Simulation summary

Compound & Space group & System & Functional & Remark & Result & measured \\
\hline
Hf3 N6 Ti1 Zr2 & C2/m & +2.4% strain applied along the [001] axis & DFT-r2SCAN & - & lattice constant a 10.00 Å; lattice constant b 4.484 Å; lattice constant c 6.548 Å; density 10.16 g/cm³; mean distance to the nearest neighbour 2.222 Å; shortest distance from Hf to its first shell of neighbours 2.199 Å & - \\
Co1 Ir1 & R-3m & (0001) plane strained biaxially by -1.5% & DFT-PBE & not the ground state & lattice constant a 2.624 Å; lattice constant c 12.71 Å; density 16.51 g/cm³; mean distance to the nearest neighbour 2.604 Å; shortest distance from Co to its first shell of neighbours 2.604 Å; longest distance from Co to its first shell of neighbours 2.624 Å & - \\
CoZnO2 & P3m1 & spins ferromagnetic & DFT-PBEsol & - & lattice constant a 3.189 Å; lattice constant c 5.238 Å; density 5.625 g/cm³; mean distance to the nearest neighbour 1.952 Å & - \\
MoSeTe & P-6m2 & -3% biaxial strain in the (0001) plane & r²SCAN+D3(BJ) & - & lattice constant a 3.311 Å; lattice constant c 13.76 Å; density 7.690 g/cm³; mean distance to the nearest neighbour 2.605 Å; shortest distance from Te to its first shell of neighbours 2.684 Å; longest distance from Te to its first shell of neighbours 2.684 Å & - \\
InAlO3 & R3c & -2% biaxial strain in the (0001) plane & DFT-PBEsol & - & lattice constant a 5.047 Å; lattice constant c 13.54 Å; density 6.329 g/cm³; mean distance to the nearest neighbour 1.915 Å; shortest distance from In to its first shell of neighbours 2.083 Å; longest distance from In to its first shell of neighbours 2.267 Å & - \\
Br4 In1 Na1 & P3m1 & - & PBE+D3(BJ) & - & lattice constant a 4.153 Å; lattice constant c 11.08 Å; density 4.590 g/cm³; mean distance to the nearest neighbour 2.876 Å; shortest distance from Br to its first shell of neighbours 2.841 Å; longest distance from Br to its first shell of neighbours 3.309 Å & - \\
Al1 In1 Sb2 & Pmm2 & - & DFT-PBE & - & lattice constant a 5.627 Å; lattice constant b 5.804 Å; lattice constant c 3.191 Å; density 6.141 g/cm³; mean distance to the nearest neighbour 2.953 Å & - \\
Pt2GeSi & Pmc21 & - & DFT-PBE & - & lattice constant a 3.687 Å; lattice constant b 6.114 Å; lattice constant c 5.738 Å; density 12.61 g/cm³; mean distance to the nearest neighbour 2.455 Å; shortest distance from Pt to its first shell of neighbours 2.413 Å & - \\
C2 Mo1 Si1 & P3m1 & - & DFT-PBE & - & lattice constant a 3.118 Å; lattice constant c 5.574 Å; density 5.239 g/cm³; mean distance to the nearest neighbour 1.938 Å; shortest distance from C to its first shell of neighbours 1.889 Å; longest distance from C to its first shell of neighbours 2.116 Å & - \\
Bi1 Hg1 O2 & P4mm & under 8 GPa & DFT-PBE & - & lattice constant a 3.920 Å; lattice constant c 4.225 Å; density 11.30 g/cm³; mean distance to the nearest neighbour 2.274 Å; shortest distance from Hg to its first shell of neighbours 2.373 Å; longest distance from Hg to its first shell of neighbours 2.373 Å & - \\
Br6 Cd1 Ni2 & - & atomically thin sheet, uniaxially strained in-plane by -2%, normal to a shortest lattice vector & DFT-PBEsol & - & lattice constant a 3.722 Å; lattice constant b 19.13 Å; mean distance to the nearest neighbour 2.522 Å; height between the outermost atoms 3.102 Å; shortest distance from Br to its first shell of neighbours 2.468 Å; longest distance from Br to its first shell of neighbours 2.736 Å & - \\
Mo5 Nb2 & Fmmm & - & DFT-PBEsol & - & lattice constant a 3.163 Å; lattice constant b 4.500 Å; lattice constant c 31.24 Å; density 9.942 g/cm³; mean distance to the nearest neighbour 2.702 Å; shortest distance from Mo to its first shell of neighbours 2.677 Å & - \\
TiPdSi2 & Pmc21 & - & DFT-PBEsol & - & lattice constant a 3.729 Å; lattice constant b 4.757 Å; lattice constant c 6.524 Å; density 6.040 g/cm³; mean distance to the nearest neighbour 2.440 Å; shortest distance from Ti to its first shell of neighbours 2.446 Å & - \\
NbTiSe3Te & P3m1 & -0.75% biaxial strain in the (0001) plane & r²SCAN+rVV10 & - & lattice constant a 3.509 Å; lattice constant c 12.97 Å; density 6.064 g/cm³; mean distance to the nearest neighbour 2.616 Å; shortest distance from Nb to its first shell of neighbours 2.582 Å; longest distance from Nb to its first shell of neighbours 2.798 Å & - \\
Cs2Se & P63/mmc & at 0.5 GPa & DFT-PBE & - & lattice constant a 6.022 Å; lattice constant c 8.018 Å; density 4.547 g/cm³; mean distance to the nearest neighbour 3.654 Å; shortest distance from Se to its first shell of neighbours 3.477 Å; longest distance from Se to its first shell of neighbours 3.477 Å & Cs2Se (phase not stated) at ambient pressure: density 4.39 g/cm³ (pycnometric) \\
As1 Cd1 Ge1 N1 & P3m1 & - & DFT-PBE & - & lattice constant a 3.802 Å; lattice constant c 6.421 Å; density 5.661 g/cm³; mean distance to the nearest neighbour 2.115 Å; shortest distance from Cd to its first shell of neighbours 2.286 Å; longest distance from Cd to its first shell of neighbours 2.286 Å & - \\